Computed values

Formula, Symmetry, Case, Functional, Remark, Result
α-aluminum(III) oxide, -, "Ag_{i} defect, charge +1", DFT-r2SCAN, "such values missed their lab check, which had only other elements; metastable, as the same atoms form a lower defect", average change in aluminum 2p binding energy from its perfect-crystal value for 2 atoms 2.3 Å from the defect center (initial-state approximation) 0.86 eV; average change in aluminum 2p binding energy from its perfect-crystal value for 4 atoms 2.8 Å from the defect center (initial-state approximation) 0.57 eV; average change in aluminum 2p binding energy from its perfect-crystal value for 2 atoms 2.9 Å from the defect center (initial-state approximation) 0.56 eV
"hydroxylated α-cristobalite SiO2(101) (single silanols, 4.9 OH/nm²)", -, "band of the bend of OH bonded to Hf and Si (one mode per cell) at the reacting site after the step Ge-O-H* + HfCl4 → Ge-O-HfCl3* + HCl (earlier: GeCl4 binds at O-H and loses Cl as HCl, then H2O replaces the grafted group's Cl with OH, releasing HCl (three times)), 1.6 nm² cell", DFT-PBEsol, such values missed their lab check in r2SCAN+rVV10; the product may have lower forms, harmonic vibrational frequency 1257 cm^-1
amorphous phase of In-Ga-Zn-O with 10:1:1 cation stoichiometry, -, "In atom (bonded to 6 O; 3.98 Å from the defect) at an O vacancy holding two H (charge +2; as one H on metal and a hydroxyl; the missing O was bonded to 2 In and 1 Ga; nearest metals Ga at 1.8 Å, In at 2.0 Å, In at 2.3 Å, In at 3.2 Å and In at 3.5 Å)", LAK on r2SCAN geometries, "such values missed their lab check, which had only other elements; a learned potential made the glass", ¹¹⁵In NMR quadrupolar coupling parameter C_Q -226 MHz
elementary step AlH2(acac)(ads) → AlH(acac)(ads) + H(ads) on Pt(111), -, acac: acetylacetonate, RPBE//rev-vdW-DF2, the saddle is mainly another motion than the bond's breaking, "apparent activation barrier, referenced to the gas-phase reactant 1.47 eV"
InGaZnO4, P2/m, "N on O's site next to Sn on Ga's site, with its cations ordered, on the O site with 2 Ga + 2 Zn neighbours at a mean 2.03 Å, net spin 1 μB at charge +3 and 0 μB at charge +2", DD-r2SCAN, one charge is never the lowest (negative U); the pair isn't bound at some charges; such values missed their lab check, photoluminescence linewidth at 0 K for recombination of a conduction-band electron with the defect in charge state +3 0.55 eV
pristine iridium (111) substrate, -, "Hf atom (bonded to 3 N and C, and to 2 Ir of the surface) of intact adsorbed HfCp(NMe2)3, coverage 0.98 per nm²", r2SCAN+rVV10, "partly dissociated, with a bond stretched by over 18%", minimum Hf–N bond length 2.09 angstrom; longest Hf–N bond length 2.30 angstrom; r(Hf-C) 2.83 angstrom; minimum adsorbate–substrate bond length d(Hf–Ir) 2.60 angstrom; longest Hf–Ir bond length to the surface 2.76 angstrom; vertical distance above the highest heavy atom of the adsorbate-free surface 2.3 angstrom
"bare NiSi(010), in the setting Pnma, whose b is the shortest axis", -, "C atom (bonded to 3 C and O) of intact adsorbed tBuOH, coverage 0.89 per nm²", r2SCAN+rVV10, "the thin slab distorts; the surface is metastable, as it has a lower form", smallest bond length d(C–C) 1.51 angstrom; C-C bond length (max) 1.52 angstrom; r(C-O) 1.52 angstrom; vertical distance above the highest heavy atom of the adsorbate-free surface 3.0 angstrom
"ZnTe:Ga (F-43m, [Ga] = 1.1×10²¹ cm⁻³, 6.25% of the Zn sublattice)", -, "periodic array of neutral dopants, at the undoped r2SCAN+rVV10 lattice, no spin-orbit coupling", LAK on r2SCAN geometries, not checked against measurements; its carriers are neither clearly free nor bound, mag. moment/dopant 1 μ_B; spin magnetic moment at the Ga site 0.27 μ_B; spin moment on the atoms adjacent to Ga 0.39 μ_B
"Cu(100) surface carrying 1.0 adsorbed sulfur atoms per nm², with no termination before adsorption", -, "reaction 1/2 S2(g) → S(surface), 1.01 nm² cell", r2SCAN+rVV10, this method missed its lab check, "integral reaction energy at this coverage, averaged from zero coverage -2.86 eV"
bare Rh(111), -, "Cl atom (bonded to Mo, and to 2 Rh of the surface; one of 2 alike) of intact adsorbed MoOCl4, coverage 1.01 per nm²", PBEsol ΔSCF on r2SCAN+rVV10 geometries, "not checked against measurements; at best metastable, as a reacted form is lower", Cl 2p3/2 binding energy shift relative to Cl bonded to Mo in gas-phase MoOCl4 (work function of the adsorbate-free surface added) -1.53 eV
amorphous CaMgSi2O6, -, "reaction Si-O + NH3 → Si-NH2 + H-O of one molecule with one Si-O bond, at one 1.65 Å bond picked for a low product, with the attacked Si bonded to 4 O, and the leaving O to 1 Si and 2 Mg at angles of 113° and 125° to the bond, with the molecule beside it, before it reacts", r2SCAN+rVV10, a learned potential made the glass; other bonds change too, net atomic charge on the attacked Si (Bader) 3.22 e; Bader charge q(O) of the leaving atom -1.64 e; atoms-in-molecules (AIM) net charge of the molecule's nitrogen -1.25 e; partial charge (Bader) on the transferred H 0.41 e
single layer of NbOI2-type NbOI2, -, "at +1% biaxial strain, uniform polarization reversal at fixed lattice", HSE06 on r2SCAN+rVV10 geometries, not checked against measurements; not at this method's own saddle, polarization switching barrier 66.19 meV per 8-atom cell